Calculated properties

Within a mean-field microkinetic model on rev-vdW-DF2 (worse than guessing on published processes), thermal ALD of Pt on Pt(111) using Pt(acac)2 and (CH3)3CNH2 (doses: 10 Pa for 2 s then 100 Pa for 10 s, with 5 s purges, acac: acetylacetonate) (remark: this model missed its lab check; the model has no sink for the precursor's carbon, so any that stays limits growth; no growth of Pt, with solid C favoured; that may be false, as this functional puts deposition too far uphill) is found to have a net Pt gain per ALD cycle at a substrate temperature of 100 °C of 0.00 atoms/nm², a net Pt gain per ALD cycle at a substrate temperature of 200 °C of 0.00 atoms/nm², a net Pt gain per ALD cycle at a substrate temperature of 300 °C of 0.00 atoms/nm² and a net Pt gain per ALD cycle at a substrate temperature of 400 °C of 0.00 atoms/nm².